Calculated properties

| Formula | Symmetry | Functional | Remark | E_form [eV atom⁻¹] |
|---|---|---|---|---|
| Cs₂SnBrCl₃I₂ | Fmm2 | rSCAN | doubtful: it includes the strain energy of another functional's geometry | -1.5 |
| Ca₂ZrSnP₄ (calcium zirconium tin phosphide) | P2/m | GAM | - | -0.4 |
| Sc₉Bi₃C₂N | P3̄m1 | r²SCAN+SOC | - | -0.9 |
| V₄AgS₈ (vanadium silver sulfide) | I4̄m2 | r2SCAN meta-GGA | - | -0.9 |
| KRuS₃ (potassium ruthenium sulfide) | R3̄m | MS2 | doubtful: it includes the strain energy of another functional's geometry | -0.6 |
| intermetallic RuInSn | P4/mbm | BEEF-vdW | doubtful: it includes the strain energy of another functional's geometry | 0.0 |
| intermetallic MgLa₂Zn | Fm3̄m | r²SCAN+D3(BJ)-ATM | - | -0.2 |
| Sc₂NO | C2/c | WC | doubtful: it includes the strain energy of another functional's geometry | -2.9 |
| Mo₂Br₇Cl | Cm | HSE06 hybrid DFT | doubtful: it includes the strain energy of another functional's geometry | -0.7 |
| intermetallic MgLa₂Co₂ | P4/mbm | rVV10 | doubtful: it includes the strain energy of another functional's geometry | -0.1 |
| intermetallic MgTiRhPt | P4̄2m | r2SCAN meta-GGA | - | -0.9 |
| Ta8Nb5 | P-1 | HSE06 hybrid DFT | doubtful: it includes the strain energy of another functional's geometry | 0.0 |
| Sr₂ZnNBi | P2₁/m | SCAN+rVV10 | doubtful: it includes the strain energy of another functional's geometry | -0.8 |
| intermetallic Au₄Ag₅ | I4/mmm | GGA-PBEsol | - | -0.1 |
| Sr₃Ti₂O₆ (strontium titanium oxide) | I4/mmm | GGA-PBEsol | - | -3.0 |
| Au4SiO4 | P42/n | r²SCAN+D3(BJ) | doubtful: it includes the strain energy of another functional's geometry | -0.8 |
| SnTi₂Se₆ (tin titanium selenide) | P3̄1m | rev-vdW-DF2 | - | -0.8 |
| intermetallic CaIr₂In₇ | I4/mmm | r2SCAN meta-GGA | - | -0.3 |
| intermetallic HfTa₂Nb₂ | R3̄m | WC | - | 0.0 |
| Ag5PdAl9 | R3 | r2SCAN meta-GGA | - | -0.1 |
| BaSrNiO₄ (barium strontium nickel oxide) | Cmcm | GGA-PBEsol | - | -2.0 |
| Au₃VSe₄ (gold vanadium selenide) | P4̄3m | GGA-PBEsol | - | -0.2 |
| Hf₂Mo₂C₃Si | P3m1 | DFT-LDA | doubtful: it includes the strain energy of another functional's geometry | -0.5 |
| Y₃MnAl₃Si₂ (yttrium manganese aluminum silicide) | P6̄2m | r2SCAN meta-GGA | not the ground state; doubtful: it includes the strain energy of another functional's geometry | -0.7 |